First-principles data

When YCoIn2 in Cmcm is calculated with MACE-MPA-0 (machine-learned potential), the volume is 20.8 Å³/atom.

When TeAsF in No. 156 is calculated with BEEF-vdW, the elastic constant C11 is -96.30 GPa, the elastic constant C12 is 204.9 GPa, the elastic constant C13 is 12.43 GPa, the elastic constant C33 is 18.55 GPa and the elastic constant C44 is 7.65 GPa.

We ran DFT-LDA on Ga<sub>4</sub>SnAs<sub>2</sub>Se in No. 121 (remark: without LO-TO splitting) and found that its highest zone-center phonon frequency is 263 cm-1.

When Ge5C3 in Cm (+1% biaxial strain in the (001) plane) is calculated with HSE06 hybrid DFT, the volume is 14.4 Å³/atom.

We ran GGA-PBEsol on ordered Sr<sub>0.5</sub>Ca<sub>0.5</sub>NbB<sub>4</sub> in No. 71 (remark: without LO-TO splitting) and found that its highest zone-center phonon frequency is 794 cm-1.

We ran r2SCAN meta-GGA on BeCd<sub>3</sub>Te<sub>4</sub> in No. 215 and found that its volume is 31.7 Å³/atom.

When Y2Sc2AlN5 in R3m (+2% uniaxial strain along [1-100]) is calculated with CAM-B3LYP+SOC, the calculated smallest direct gap is 4.945 eV, the energy relative to the unstrained cell is 3.818 meV/atom and the uniaxial stress, positive in tension is 4.935 GPa.

When CaRh<sub>3</sub>SiGe in No. 187 is calculated with r2SCAN+D3(BJ)-ATM+SOC, the volume is 16.4 Å³/atom.

When CoB<sub>2</sub>O<sub>4</sub> (cobalt metaborate) in No. 15 is calculated with MS-B86bl (remark: not the ground state), the largest spin moment on one atom is 2.661 μB.

We ran r2SCAN meta-GGA on NaAg2Cl3 in Immm and found that its lowest optical phonon at the zone centre (negative if imaginary) is -83.54 cm⁻¹, its mean electronic relative permittivity is 3.518 and its long-wavelength refractive index (mean over directions) is 1.876.

We ran r2SCAN meta-GGA on YAgGe in No. 186 and found that its volume is 21.1 Å³/atom.

When Ni6AgSb in P-6m2 is calculated with HSE06 hybrid DFT (remark: doubtful), the formation energy is -0.07 eV/atom.

When BiSbF<sub>6</sub> in No. 38 is calculated with r2SCAN meta-GGA (remark: doubtful), the hole mass (harmonic mean over directions) is 2.491 m_e.

We ran GGA-PBEsol on Al<sub>2</sub>Ga<sub>2</sub>SnAs<sub>2</sub>Se in No. 5 (remark: doubtful) and found that its hole mass (harmonic mean over directions) is 0.202 m_e.

We ran GGA-PBEsol on Y<sub>2</sub>SbSe in No. 12 and found that its volume is 26.0 Å³/atom.

When ZrScRh<sub>10</sub> in No. 12 is calculated with MACE-MPA-0 (machine-learned potential), the formation energy is -0.40 eV/atom.